When diffusion of the Ni vacancy along the Σ5 (210)[001] symmetric tilt grain boundary in CsCl-type NiAl is calculated with RPBE (remark: not checked against measurements), the defect formation energy at the boundary minus that of the same defect in bulk NiAl is -0.05 eV.